Calculated properties

At the r2SCAN meta-GGA level, a Ga atom (bonded to 4 O; 2.12 Å from the defect) at an O vacancy (charge +2; the missing O was bonded to 2 In, 1 Ga and 1 Zn; nearest metals Ga at 2.1 Å, In at 2.2 Å, In at 2.7 Å, Zn at 2.9 Å and Ga at 3.1 Å) in amorphous InGaZnO4 of low density (4.75 g/cm³) (remark: such values missed their lab check; a learned potential made the glass; includes a lasting rearrangement of the glass) shows a C_Q (e²qQ/h) of ⁷¹Ga of 17.7 MHz and an EFG asymmetry parameter η of 0.35.